Computed values

With r²SCAN+rVV10, we obtain for SrPbCu4O4 (space group I-4m2) a hole mass (harmonic mean over directions) of 0.846 m_e.

Calculations on Ca4AsSbO (space group I4mm) with PBEsol yield a hole mass (harmonic mean over directions) of 0.294 m_e, a shear modulus (Hill average) of 37.35 GPa, a Young's modulus (Hill average) of 90.96 GPa, an elastic constant C11 of 116.1 GPa and an elastic constant C12 of 28.54 GPa.

With PBEsol, we obtain for Sb4O2S2TeSe (space group Cm) (remark: doubtful) a hole mass (harmonic mean over directions) of 0.439 m_e.

With mBEEF, we obtain for Cd2Mg2ZnSe5 (space group R3m) a hole mass (harmonic mean over directions) of 0.470 m_e.